| crystal | space group | system | functional | remark | result |
|---|---|---|---|---|---|
| vanadium disilicide (VSi2) | P6_222 | (10-11) cleavage, C40-type, non-planar (corrugated) cut, the halves interpenetrating by 0.03 Å, both faces Si-terminated | r2SCAN | r2SCAN probably overstates the clean faces' magnetism; this cut was chosen for its relaxed work, and a flat one may break fewer bonds | energy per unit area to pull the two half-crystals rigidly apart by 0.15 Å 0.149 J m-2; energy per unit area to pull the two half-crystals rigidly apart by 0.3 Å 0.514 J m-2; energy per unit area to pull the two half-crystals rigidly apart by 0.45 Å 0.989 J m-2; energy per unit area to pull the two half-crystals rigidly apart by 0.6 Å 1.520 J m-2; energy per unit area to pull the two half-crystals rigidly apart by 0.8 Å 2.224 J m-2; energy per unit area to pull the two half-crystals rigidly apart by 1.05 Å 3.012 J m-2 |
| zirconium diboride (ZrB2) | P6/mmm | (10-10) cleavage, structure type: AlB2, bulk layer spacing at the cut: 0.91 Å, terminations of the two faces: B/Zr | r2SCAN | r2SCAN probably overstates the clean faces' magnetism | energy per unit area to pull the two half-crystals rigidly apart by 0.15 Å 0.237 J m-2; energy per unit area to pull the two half-crystals rigidly apart by 0.3 Å 0.806 J m-2; energy per unit area to pull the two half-crystals rigidly apart by 0.45 Å 1.546 J m-2; energy per unit area to pull the two half-crystals rigidly apart by 0.6 Å 2.349 J m-2; energy per unit area to pull the two half-crystals rigidly apart by 0.8 Å 3.402 J m-2; energy per unit area to pull the two half-crystals rigidly apart by 1.05 Å 4.574 J m-2 |
| scandium (Sc) | P6_3/mmc | (10-11) cleavage, fracture between adjacent planes of atoms initially 2.10 Å apart | r2SCAN | a lower, probably false magnetic state was set aside | energy per unit area to pull the two half-crystals rigidly apart by 0.15 Å 0.034 J m-2; energy per unit area to pull the two half-crystals rigidly apart by 0.3 Å 0.121 J m-2; energy per unit area to pull the two half-crystals rigidly apart by 0.45 Å 0.246 J m-2; energy per unit area to pull the two half-crystals rigidly apart by 0.6 Å 0.395 J m-2; energy per unit area to pull the two half-crystals rigidly apart by 0.8 Å 0.617 J m-2; energy per unit area to pull the two half-crystals rigidly apart by 0.94 Å 0.779 J m-2 |
| copper dialuminide (CuAl2) | I4/mcm | (110) cleavage, C16 structure, cleaved between planes 1.35 Å apart, 1 Al per surface cell in the outer layer of one face and 2 Al per cell on the other | r2SCAN | - | energy per unit area to pull the two half-crystals rigidly apart by 0.15 Å 0.085 J m-2; energy per unit area to pull the two half-crystals rigidly apart by 0.3 Å 0.283 J m-2; energy per unit area to pull the two half-crystals rigidly apart by 0.45 Å 0.529 J m-2; energy per unit area to pull the two half-crystals rigidly apart by 0.52 Å 0.648 J m-2; energy per unit area to pull the two half-crystals rigidly apart by 0.6 Å 0.784 J m-2; energy per unit area to pull the two half-crystals rigidly apart by 0.8 Å 1.111 J m-2 |